First-principles data

Nb5Mo3 (space group #123), 4.5 GPa
functional: HSE12s
DOS near EF (about ±0.2 eV): 0.711 states/eV per atom

Zr2CoNi (space group P21/m), -0.5% biaxial strain in the (001) plane
functional: SCAN+rVV10
DOS near EF (about ±0.2 eV): 0.815 states/eV per atom

YNiSi (space group P4/nmm)
functional: hybrid DFT (HSE06)
DOS near EF (about ±0.2 eV): 0.551 states/eV per atom
modulus of rigidity (Hill average): 56.79 GPa
Young's modulus E in the Hill approximation: 143.8 GPa
single-crystal elastic constant C11: 192.8 GPa
single-crystal elastic constant C12: 57.57 GPa
single-crystal elastic constant C13: 68.94 GPa

YCoNiB2 (space group #119)
functional: AM05
DOS near EF (about ±0.2 eV): 0.477 states/eV per atom

Li2MgSnTe4 (space group #10)
functional: mBEEF
DOS near EF (about ±0.2 eV): 0.345 states/eV per atom

tetragonal CsO2 (space group I4/mmm)
functional: r2SCAN+SOC
DOS near EF (about ±0.2 eV): 2.287 states/eV per atom
average vF: 0.922 10⁵ m/s

PdIn3Zn4 (space group #123)
functional: HISS
DOS near EF (about ±0.2 eV): 0.227 states/eV per atom

VC (space group #63), lattice fixed to that of VB
functional: MGGAC
DOS near EF (about ±0.2 eV): 0.733 states/eV per atom
average vF: 3.945 10⁵ m/s

Sr2RuHgO6 (space group #12), lattice fixed to that of Sr2RuZnO6
functional: DFT (r2SCAN)
DOS near EF (about ±0.2 eV): 0.356 states/eV per atom
spin polarization P close to the Fermi level: 89.19 %
largest on-site spin moment: 1.233 μB

ordered Hf0.5Zr0.5Cu (space group #99)
functional: hybrid DFT (HSE06)
DOS near EF (about ±0.2 eV): 0.470 states/eV per atom
average vF: 5.261 10⁵ m/s

Mn3Fe2 (space group #123)
functional: DFT (PBEsol)
DOS near EF (about ±0.2 eV): 1.210 states/eV per atom
spin polarization P close to the Fermi level: 57.80 %
modulus of rigidity (Hill average): 99.44 GPa
Young's modulus E in the Hill approximation: 262.2 GPa
single-crystal elastic constant C11: 304.2 GPa
single-crystal elastic constant C12: 200.0 GPa

WAl3 (space group #123)
functional: OFR2
remark: doubtful
DOS near EF (about ±0.2 eV): 0.483 states/eV per atom
average vF: 5.800 10⁵ m/s